Computed values

| Formula | System | Theory | Remark | QCC C_Q for In-115 [MHz] | Asymmetry η_Q of the quadrupole coupling tensor |
|---|---|---|---|---|---|
| a-InGaZnO4 | In atom (with a share of the trapped electrons; neighbours O at 2.08, 2.10 and 2.36 Å; nearest metal Zn at 2.93 Å; 3.27 Å from the defect) at an O vacancy holding one H (charge -1; as H on metal; the missing O was bonded to 2 In, 1 Ga and 1 Zn; nearest metals Zn at 1.6 Å, Ga at 2.2 Å, In at 2.4 Å, Ga at 3.1 Å and In at 3.3 Å) | LAK on r2SCAN geometries | such values missed their lab check, which had only other elements; a learned potential made the glass; metals trap two of the electrons, and in HSE06 such forms are almost never as stable as charge +1 | 468 | 0.43 |